- barium dichloride (BaCl<sub>2</sub>) (space group R-3m, rhombohedral): a fit to the RPA's screening (on r2SCAN's bands) inverse screening length 1.18 Å⁻¹
- Sc2NiPt (space group Fm-3m): r2SCAN calculated density 8.54 g/cm³, energy relative to competing phases 1 meV per atom, cohesive energy (E<sub>coh</sub>) 5.49 eV atom⁻¹, DOS at E<sub>F</sub> 0.61 per eV per atom
- Ba3MoTcO7 (space group Cmcm): r2SCAN (remark: the magnetic order is undecided) largest atomic magnetic moment 1.41 μB, volume magnetization μ<sub>0M</sub> 0.07 T, absolute DOS spin polarization at E<sub>F</sub> 100 %
- Ba2CuZrN3 (space group P21/c): r2SCAN+rVV10 volume per atom 19.8 A^3/atom
- intermetallic Ca<sub>3</sub>Ru (space group Cmmm, orthorhombic): r2SCAN (remark: the magnetic order is undecided) largest atomic magnetic moment 0.75 μB, volume magnetization μ<sub>0M</sub> 0.00 T, absolute DOS spin polarization at E<sub>F</sub> 0.00 %, energy change from FM to the most stable non-FM ordering -4 meV per magnetic atom
- ordered Mg<sub>0.5</sub>Zn<sub>0.5</sub>O (space group Pmc2<sub>1</sub>, orthorhombic): AFQMC on cohesion (against r2SCAN) AFQMC correction to E<sub>coh</sub> -0.03 eV atom⁻¹
- tetrataenite (FeNi), (1 0 0) surface: r2SCAN surface energy 2.57 J/m²
- cobalt iron vanadium oxide CoFeVO<sub>5</sub> (space group Cmc2<sub>1</sub>, orthorhombic): r2SCAN+U calculated density 3.99 g/cm³, energy relative to competing phases 38 meV per atom
- intermetallic ScCr<sub>2</sub>Zn (space group Pmma, orthorhombic): r2SCAN volume per atom 15.8 A^3/atom
- titanium germanide TiGe<sub>5</sub> (space group P6<sub>3</sub>/mmc, hexagonal): r2SCAN ΔE<sub>f</sub> 0.11 eV atom⁻¹
- tin iridium oxide SnIr<sub>2</sub>O<sub>7</sub> (space group C2/c, monoclinic): HSE06+D3 ΔE<sub>f</sub> -0.83 eV atom⁻¹
- SrCaAu2As2 (space group Pmma), start: HSE06: G0W0 from HSE06 with spin-orbit coupling energy margin of the class assignment at the G0W0 level 0.82 eV, E<sub>inv</sub> (G0W0, negative for inverted bands) -0.82 eV, persistent inversion energy in the single-shot GW approximation -0.82 eV